Simulation summary

VASP (PBEsol with hybrid band edges) predicts that CuI, doped with 10^17.9 cm⁻³ Li, grown at 100 °C with anion share 0.75 has a log10 of the p-type carrier density in 1/cm³ of 18.15, an acceptor binding energy of 0.150 eV and a log10 of the compensating charge density in cm⁻³ of 14.51.
r²SCAN predicts that Y₃Cu₄Ge₄ (space group Immm) has a magnetization M of 0.0 μB per atom.
DD-RSH-CAM with spin-orbit coupling gives sphalerite (zinc(II) sulfide) a computed smallest vertical gap relative to the band gap Eg, both from DD-RSH-CAM of 0.00 eV.
HSE06 predicts that Mo₂O₅Cl₂ (space group P1̄) has a computed Eg of 2.7 eV.